{"compound": "aqueous cleavage of the Si-N bond of Si(OH)3-NH2 (a cluster model of silicon nitride) by water (helped by NH4⁺)", "system": "3 further explicit waters, etchant at 1 mol/L, an alternative to the lowest path found, associative path", "method": "r2SCAN-D4/SMD//B3LYP-D4", "remark": "this method missed its lab check; a structure keeps a stray imaginary mode; ωB97M-V's Si-N barriers are far below those from measured etch rates", "effective activation Gibbs energy at 25 °C (maximum rise above the lowest preceding minimum, reactants included) [kJ mol⁻¹]": 35.2}
{"compound": "amorphous Al2O3 with 7.2 OH per nm²", "system": "reaction [C2H3O2]* + MoCp2H2 → H* + [C2H3O2]MoH(C5H5)2* (MoCp2H2 = bis(cyclopentadienyl)dihydridomolybdenum) at a full inhibitor layer of acetic acid (bound by AcOH + OH* → C2H3O2* + H2O; 5.4 per nm²), less one molecule per cell,, 1.11 nm² cell, gas at 10 Pa", "method": "transition-state theory on r2SCAN+rVV10", "remark": "not checked against measurements; from a constrained structure, not a true saddle; one patch of a glass that a learned potential made; the product can fall back, so it assumes a further step that takes 1 s; the reference layer relaxed to a lower form; the slab has a lower form; with estimated vibrations", "common logarithm of the net per-site reaction rate in s⁻¹ at 150 °C, competition from other reactions ignored": -28.3, "common logarithm of the net per-site reaction rate in s⁻¹ at 250 °C, competition from other reactions ignored": -25.5, "common logarithm of the net per-site reaction rate in s⁻¹ at 350 °C, competition from other reactions ignored": -23.6}
{"compound": "bare C54-TiSi2(001)", "system": "F atom (in F4Mo; bonded to Mo, and to Ti of the surface; one of 2 alike) of reacted MoF6 (split into F4Mo (on Si and Ti) and 2 × F (on Ti)), coverage 0.64 per nm²", "method": "r2SCAN+rVV10", "remark": "the thin slab distorts; the surface is metastable, as it has a lower form; other products may be lower", "bond distance R(F–Mo) [Å]": 2.07, "d(F–Ti_surf) [Å]": 1.98, "height h above the top non-H atom of the adsorbate-free slab [Å]": 2.0}
{"compound": "gas-phase dissociative electron attachment e⁻ + SnH3(NHMe) → SnH3⁻ + NHMe", "method": "CCSD(T)//ωB97X-D3(BJ)", "remark": "not checked against measurements", "thermochemical threshold at 0 K [eV]": 0.97}
{"compound": "RhCl(PF3)2(ads) → RhCl(PF3)(ads) + PF3(ads) on Si-covered Rh(111), initial Si coverage 10.2 atoms nm⁻²", "system": "1.57 nm² cell", "method": "rev-vdW-DF2", "remark": "this method missed its lab check on clean surfaces' barriers; the surface itself rearranges; only an estimate, as no saddle converged", "transition-state energy relative to the gas-phase reactant [eV]": -3.30}
{"compound": "a rearranged form of amorphous SiO2 with F, after adsorbing 0.7 HF per nm²", "system": "1.45 nm² cell", "method": "r2SCAN+rVV10", "remark": "a rebuilt layer, which a real surface needn't reach; one patch of a glass that a learned potential made", "pre-modification mean Bader charge of surface O that becomes bonded to 1 added H [e]": -1.68, "mean Bader charge of surface O bonded to 1 added H, after modification [e]": -1.45, "average backbond length to Si before the modification for surface O bound to 1 of the added H (intact backbonds only) [Å]": 1.621, "average backbond length to Si after the modification for surface O bound to 1 of the added H (intact backbonds only) [Å]": 1.608}
{"compound": "OH + O channel of gas-phase HO2 dissociation", "system": "parent molecule: hydroperoxyl radical", "method": "CCSD(T)//ωB97X-D3(BJ)", "remark": "not checked against measurements", "dissociation energy at 0 K [eV]": 2.71}
{"compound": "an isolated pair of neutral Sc and Ir atoms", "system": "lowest electronic state found, classical scattering by the repulsive part of the potential, Ir striking Sc at rest, by laboratory energy", "method": "scalar-relativistic r2SCAN", "remark": "not checked against measurements", "stopping cross section due to elastic nuclear collisions at 528 eV [eV Å²]": 647, "stopping cross section due to elastic nuclear collisions at 1583 eV [eV Å²]": 1280, "stopping cross section due to elastic nuclear collisions at 5276 eV [eV Å²]": 2450, "stopping cross section due to elastic nuclear collisions at 15827 eV [eV Å²]": 3930}
{"compound": "elementary step CHNH2* → NH2* + CH* on RhAl(110) with mixed Al/Rh termination", "method": "rev-vdW-DF2", "remark": "not checked against measurements", "ΔEr (each adsorbed species calculated separately) [eV]": 0.09}
{"compound": "a free-standing (101) film of 3 cation layers cut from tetragonal (P42/nmc) ZrO2", "system": "indexed on a 3.6 × 3.6 × 5.2 Å cell, with 4 × (O replaced by 2 F) on each face per 45 Å² cell", "method": "HSE06 on r2SCAN+rVV10 geometries", "remark": "not checked against measurements; it may have no barrier to the lower form; only metastable", "surface energy per unit area (mean of both faces, relative to the crystal and free HF and H2O at 0 K) [J/m²]": -0.66, "ΔE vs. bulk m-phase (P21/c) and free HF and H2O at 0 K [meV per cation]": -217.8, "surface reaction energy for HF on the bare film, per O swapped for 2 F with H2O eliminated (negative if downhill) [eV]": -1.284, "magnitude of the vacuum potential step across the slab [eV]": 0.01, "shift in bulk-based ionization potential from the bare-slab value (averaged over both surfaces) [eV]": 2.91}
{"compound": "gas-phase reaction e + GaO → O⁺ + Ga + 2e", "method": "r2SCAN-D4//ωB97X-D3(BJ)", "remark": "not checked against measurements", "thermochemical threshold at 0 K [eV]": 18.05}
{"compound": "monoclinic HfO2", "space_group": "P21/c", "system": "Lu on Hf's site, net spin 2 μB at charge +1 and 1 μB at charge 0", "method": "hybrid DFT (HSE06)", "remark": "the same atoms are lower as another defect", "total mass-weighted distortion ΔQ (+1/0) [amu^½ Å]": 3.05, "max. atomic displacement, +1/0 [Å]": 0.15}
{"compound": "4-atom tungsten cluster supported on the bare (10-10) surface of wurtzite ZnO", "system": "unreacted with the surface", "method": "DFT (PBEsol)", "remark": "the same calculation in r2SCAN+rVV10 missed its lab check; rests on an intact structure that is metastable against reacting with the surface", "energy of the heaped or upright form less the flat-lying form [eV]": -0.35}
{"compound": "the gas-phase reaction Hf(NHtBu)(OMe)3 → Hf(OMe)3 + NHtBu", "method": "CCSD(T)//PBE0-D3(BJ)", "remark": "not checked against measurements", "BDE_298 [kJ mol⁻¹]": 411.8}
{"compound": "β-Si3N4", "space_group": "P6_3/m", "system": "sulfur-for-nitrogen substitution (S_N), charge +1, C3h symmetry, atom: the defect's S, with 3 Si as neighbours", "method": "DFT (r2SCAN)", "largest wavenumber from the one-atom partial Hessian (rest of the lattice frozen) [1/cm]": 502, "second-highest vibrational wavenumber from the single-atom partial Hessian (all other atoms frozen) [1/cm]": 502, "lowest vibrational wavenumber from the single-atom partial Hessian (all other atoms frozen) [1/cm]": 243}
{"compound": "the reaction cyclo[CH2CH2CH2CHCHCH]* → chd* + H* on Mo(321)", "system": "chd: 1,3-cyclohexadiene", "method": "optB88-vdW//rev-vdW-DF2", "remark": "the same calculation in rev-vdW-DF2 missed its lab check", "activation energy (Ea) relative to the adsorbed reactant state [eV]": 0.47}
{"compound": "Mo3Si", "space_group": "Pm-3n", "system": "free-standing 0.48 nm diameter [100] nanowire, 6 atoms per repeat, as Mo4Si2, 300 K, current along the wire", "method": "PBEsol on rescaled r2SCAN geometries", "remark": "not checked against measurements; gapped, so only thermal carriers conduct and the value is very unsure", "ballistic conductance [G₀]": 0.0367, "ballistic conductance normalised to cross-sectional area [×10¹⁵ S/m²]": 0.0161, "ballistic conductance per unit area relative to bulk": 0.0198, "CRTA conductivity divided by the bulk value at identical τ": 0.0109}
{"compound": "CaNiN", "space_group": "P4_2/mmc", "system": "(100) top surface, current in that plane and perpendicular to [010], single crystal with fully diffuse surfaces", "method": "r2SCAN + a Boltzmann size-effect model", "remark": "not checked against measurements; its bulk resistivity comes from a calculation that missed its lab check", "film resistivity ρ at t = 5 nm, T = 295 K [μΩ cm]": 475, "film resistivity ρ at t = 10 nm, T = 295 K [μΩ cm]": 314, "film resistivity ρ at t = 20 nm, T = 295 K [μΩ cm]": 222}
{"compound": "bond scission in adsorbed PH2 yielding PH* + H* on the Ni/Si termination of NiSi(010) (Miller indices for b < a < c)", "method": "rev-vdW-DF2", "remark": "this method missed its lab check", "activation energy (Ea) relative to the adsorbed reactant state [eV]": 0.17}
{"compound": "Ir(CH2CHCH2)(CH2CHCH) adsorbed on Ir(111)", "method": "rev-vdW-DF2", "shortest iridium-iridium bond from adsorbate to surface [Å]": 2.43, "minimum bond length from adsorbed-species carbon to surface iridium [Å]": 2.12, "largest Ir-C bond length inside the adsorbate [Å]": 2.17, "max. C-C bond length (adsorbate) [Å]": 1.48}
{"compound": "clean Ru(0001) surface", "system": "inhibitor layer of diethyl disulfide (bound by Et2S2 → 2 C2H5S*), 1.57 nm² cell, 0.6 molecules per nm²", "method": "r2SCAN+rVV10", "mean S-Ru bond length to the surface [Å]": 2.29, "mean Q_Bader of a molecule's largest adsorbed fragment [e]": -0.27, "inhibitor-induced change in the dipole moment of the cell, relative to the uninhibited surface, positive if its positive end points away from the surface [e Å]": 0.95}
{"compound": "Li2PdAl", "space_group": "F-43m", "system": "r2SCAN structure", "method": "LAK", "ρλ at constant λ [×10⁻¹⁶ Ω m²]": 8.20}
{"compound": "the Ta adatom on Si/Ta-terminated CuAl2-type Ta2Si(110)", "system": "ideal cut, lowest-energy termination", "method": "RPBE + transition-state theory with r2SCAN vibrations", "remark": "the same calculation in r2SCAN missed its lab check on pure metals' adatoms; its lowest form is Ta on Si's site plus Si adatom; this ideal face wouldn't be stable in equilibrium", "lg D_defect (D in cm²/s, 300 °C, ⊥ [001])": -19.4, "common logarithm of the surface mass-transport product δD (cm³/s) across [001] in stoichiometric material at 100 °C": -55.1, "common logarithm of the surface mass-transport product δD (cm³/s) across [001] in stoichiometric material at 300 °C": -39.1, "common logarithm of the surface mass-transport product δD (cm³/s) across [001] in stoichiometric material at 400 °C": -34.6}
{"compound": "amorphous In-Zn mixed oxide with a molar In-to-Zn ratio of 1:2", "system": "O atom (of a hydroxyl; neighbours Zn at 1.99 Å (which has 4 O), Zn at 2.13 Å (4 O), In at 2.29 Å (6 O); H at 0.989 Å; 0.99 Å from the defect) at interstitial H (charge +1; as a hydroxyl; nearest metals Zn at 2.5 Å, Zn at 2.5 Å, In at 2.7 Å, In at 2.9 Å and Zn at 3.1 Å)", "method": "LAK on r2SCAN geometries", "remark": "such values missed their lab check; a learned potential made the glass; includes a lasting rearrangement of the glass; the sign means little, as η is near 1", "¹⁷O NMR quadrupolar coupling parameter C_Q [MHz]": -4.94, "quadrupolar asymmetry parameter ηQ": 0.80}